Calculated properties

formula, symmetry, theory, formation energy [eV per atom]
hexagonal B6 Hf1 V2, P6/mmm, SevenNet-l3i5 (machine-learned potential), -0.79